DFT results

At the r2SCAN level, HgLu2O4 in C2/m shows an electron density-of-states effective mass of 1.28 m0, a hole density-of-states effective mass of 6.45 m0, a minimum interband spacing to the next-higher band over near-edge electron states of 1.68 eV, a lightest principal electron mass of 0.71 m0, a heaviest principal electron mass of 3.11 m0 and an abs(E_c↑ − E_c↓) of 0.00 eV.
At the r2SCAN level, SnCsSe3 in P-1 shows a clamped-ion permittivity ε_∞ computed with the r2SCAN functional of 5.79.
According to r2SCAN, a Cu8Li3(11-3) slab in P-1 has a surface energy γ of 1.27 J m-2.
At the r²SCANh level, In31SbN32 in Pm-3m shows a V/N of 12.6 Å3/atom.
At the r2SCAN level, a LaCa2GeN(101) slab in P4/mmm shows a work function φ of 1.78 eV.
At the HSE06 level, Sn7Be16RhGe8As32 in P-4 shows a calculated bandgap energy of 0.00 eV.
At the r2SCAN level, a PbRhSr(201) slab in Pnma shows a work function φ of 3.06 eV.
At the r2SCAN level, Hf5ZrN4 in C2/m shows a magnetic moment of 0.00 μ_B/atom.